When PhSH adsorbed on bare θ-TaN(0001), ending in Ta (adsorbed as the whole molecule, 1.12 per square nanometre) is calculated with r2SCAN+rVV10 (remark: the surface is metastable, as it has a lower form; at best metastable, as a reacted form is lower in r2SCAN+rVV10), the shortest bond length between an C atom of the adsorbate and an Ta atom of the surface is 2.15 angstrom, the shortest bond length between an S atom of the adsorbate and an Ta atom of the surface is 2.51 angstrom, the shortest bond length between an H atom of the adsorbate and an Ta atom of the surface is 2.30 angstrom, the largest change in carbon-carbon bond length on adsorption is 0.120 angstrom, the largest-magnitude change in S-H bond length on adsorption (signed) is 0.044 angstrom and the largest-magnitude change in C-H bond length on adsorption (signed) is 0.036 angstrom.